DFT results

W-site S at the symmetric tilt grain boundary with (103) boundary plane and [010] tilt axis in C11b WSi₂, substituting for W on the boundary plane, one solute atom per 1.00 nm²
functional: r2SCAN
remark: not checked against measurements
segregation energy relative to a substitutional site in bulk WSi₂ (negative = favorable segregation): -0.89 eV